Compound  Case  Functional  Remark  EA [eV]
Pt1 S1 Se1  sheet, two layers, turned 180°, Se over Pt  PBE+D3(BJ)  doubtful  5.36
Ge1 Se1  sheet, two layers, parallel, Ge over Ge  PBE+SOC  doubtful  4.27
Bi1 Ge1 Sb1 Te4  sheet, two layers, parallel, Te over Ge  r²SCAN+rVV10  doubtful  5.23
Ge2 S5 Sb2  sheet, two layers, parallel, S over a deeper S  PBE0@PBE  -  4.52
S2 Sn1  sheet, two layers, parallel, S over Sn  HSEsol  -  5.28
In1 Te1  sheet, two layers, turned 180°, Te over In  optB86b-vdW  -  4.27
WSTe  sheet, two layers, turned 180°, S over Te  DFT (PBE)  doubtful  2.99
BiSbSe3  sheet, two layers, parallel, Se over Sb  MS2  doubtful  4.91
Hf1 Se2  sheet, two layers, turned 180°, Se over Se  r2SCAN meta-GGA  -  5.08
Hf1 S1 Te1  sheet, two layers, parallel, S over Hf  r2SCAN meta-GGA  -  5.24
Se1 Te1 W1  sheet, two layers, turned 180°, Te over a hollow  HSE06@PBE  doubtful  4.08
Bi2 Te3  sheet, two layers, parallel, Te over Bi  PBE+D3(BJ)  -  4.32
Ga1 In1 Se1 Te1  sheet, two layers, turned 180°, Te over In  DFT-LDA  doubtful  4.73
Mo1 Te2  sheet, two layers, turned 180°, Te over a hollow  DFT-LDA  -  4.03
Bi1 Ge1 Sb1 Se4  sheet  rev-vdW-DF2  doubtful  5.09
S1 Se1 Sn1  sheet, two layers, parallel, Se over Sn  PBE0@PBE  doubtful  5.22